DFT results

ScGaTa2O8 (space group Cm)
functional: DFT-PBE
remark: doubtful: the cell and its end members may not have kept one structure
E_mix (ref. ScTaO4 and GaTaO4, both Cmc21): -13.23 meV/atom